First-principles data

When a sheet of SeMoO6 (on the lattice of WMoO6) is calculated with GGA-PBEsol, the computed band-gap energy is 0.0 eV.
We ran HSE06+D3(BJ) on Bi1 Rb3 (Fm-3m, #225) (pressurized to 2 GPa) and found that its computed band-gap energy is 1.0 eV.
When Ba3 Sn2 (P4₃2₁2, #96) (+1% axial strain along [001] at fixed cross-section) is calculated with PBE0@PBE (remark: doubtful: the k-points may have missed a band edge, or a crossing of bands), the computed band-gap energy is 1.5 eV.
As measured, GaN (P63mc) has a band gap of 3.42 eV (wurtzite, 300 K). When wurtzite GaN is calculated with revPBE+D3(BJ), the computed band-gap energy is 1.9 eV.